Computed values

1. cubic CuNi (space group Pm-3m, #221): GGA-PBEsol (remark: doubtful) density of states within about 0.2 eV of the Fermi energy 1.198 states/eV per atom, spin polarization near the Fermi level -51.80 %, total energy with respect to the P-6m2 structure 52.08 meV/atom
2. hexagonal KGaO$_{2}$ (space group P6$_{3}$/mmc, #194): GGA-PBEsol mass per unit volume 4.239 g/cm³, average nearest-neighbor distance 2.123 angstrom, lattice parameter along the a axis 3.070 angstrom, c lattice constant 13.52 angstrom, average Ga-site bond length (6 nearest neighbors) 2.042 angstrom; vs lab value: KGaO2 (Pbca): density 3.78 g/cm³
3. orthorhombic CsC$_{8}$ (space group Fddd, #70): GGA-PBE average volume per atom 14.5 Å³/atom
4. WMo3S8 (space group Pmm2), +1.5% biaxial strain in the (010) plane: r²SCAN+D3(BJ) effective mass of electrons 0.60 m₀
5. orthorhombic In$_{2}$Te$_{3}$ (space group Imm2, #44), +2% uniaxial strain along [001]: GGA-PBE maximum first-shell Te–neighbour separation r$_{max}$ 2.896 angstrom, strain averaged over the two transverse directions -0.418 %
6. hexagonal MoNbN$_{2}$ (space group P-6m2, #187), at 20 GPa: GGA-PBEsol volume change -5.027 %
7. trigonal ScAlO$_{3}$ (space group P3m1, #156): r²SCAN calculated VBM–CBM gap 4.31 eV
8. hexagonal BiMn (space group P6$_{3}$/mmc, #194): LDA (remark: doubtful) density of states within about 0.2 eV of the Fermi energy 0.784 states/eV per atom